Computed values

Formula; Symmetry; Case; Method; Remark; Highest zone-center phonon [cm-1]
NiLa2N2; I4/mmm; -; HSE; without LO-TO splitting; 536
Mg3Hg3S5Te; P3m1; on the lattice of Cd3Mg3S5Te; GGA-PBEsol; without LO-TO splitting; 372
SnPb2Mg2S5; R3m; at 3 GPa; PET-MAD-S 1.6 (machine-learned potential); without LO-TO splitting; 337
Cd2K2OSe2; C2/m; -1.5% biaxial strain in the (010) plane; r²SCAN; without LO-TO splitting; 596
Cu2MgCa3; P4/mmm; +0.5% biaxial strain in the (100) plane; GGA-PBEsol; without LO-TO splitting; 206
CoSnGe; F-43m; -; PET-OMat-S (machine-learned potential); without LO-TO splitting; 196
chalcopyrite CdSnP2; I-42d; +4.5% shear strain between [110] and [001]; DFT-LDA; without LO-TO splitting; 350
MoHfN2; P-6; -; GGA-PBEsol; without LO-TO splitting; 698
TaRu5Si4; P4/mmm; -; r²SCAN; without LO-TO splitting; 457
W2Ta3; C2/m; on the lattice of Nb2Ta3; HSE; without LO-TO splitting; 159
CoAu2CuSn2; Immm; +1.5% uniaxial strain along [100]; r²SCAN; "not the ground state; doubtful; without LO-TO splitting"; 185
InBaN; P4/nmm; -; GGA-PBEsol; without LO-TO splitting; 556